Within DFT-HSE06, a complex of F in an interstitial position and a substitutional Zn impurity (F_i–Zn_Si) in diamond cubic elemental silicon (Fd-3m, no. 227) (charge 0, spin 1/2, about Cs symmetry, nucleus: Si with 1 Zn at 2.32 Å and 3 Si at 2.32 to 2.35 Å, 4.12 Å from the atom with the most spin, mean of 2 alike) is found to have a spin density integrated over the atom's Voronoi cell of 0.046 electrons, a l = 0 projected spin population in the atom's PAW sphere of 0.002 electrons, an integrated p spin density inside the atomic PAW sphere of 0.018 electrons and a d-orbital spin population in the atom's PAW sphere of 0.002 electrons.